{"formula": "ThN2", "sg": "I4/mmm", "xc": "r2SCAN meta-GGA", "formation energy [eV/atom]": -1.2}
{"formula": "Na3Sc2V3O12", "sg": "Ia-3d", "xc": "r2SCAN meta-GGA", "average volume per atom [Å³/atom]": 12}
{"formula": "U₂Zr₂C₃N", "sg": "R3̄m, #166", "xc": "r2SCAN meta-GGA", "remark": "the magnetic order is undecided", "magnetic moment [Bohr magnetons per atom]": 0.1}
{"formula": "BeSO₄", "sg": "Cc, #9", "xc": "HSE06 hybrid DFT", "magnetic moment [Bohr magnetons per atom]": 0.0}
{"formula": "Ca2Pd2In", "sg": "P4/mbm", "xc": "r2SCAN meta-GGA", "average volume per atom [Å³/atom]": 23}
{"formula": "NiMnCrO4", "sg": "Imma", "xc": "r2SCAN+U", "remark": "the magnetic order is undecided", "largest atomic magnetic moment [μ_B]": 3.33, "magnetization [T]": 0.32, "abs(P(E_F)) [%]": 100, "ferromagnetic stabilization energy relative to the lowest competing magnetic order [meV per magnetic atom]": -51.4}
{"formula": "PbTa(BF₄)F₆", "sg": "P1, #1", "xc": "HSE06 hybrid DFT", "calculated band-gap energy [eV]": 7.3}
{"formula": "V2ZnB2", "sg": "P-6m2", "xc": "DFT (PBE)", "bulk elastic modulus [GPa]": 165}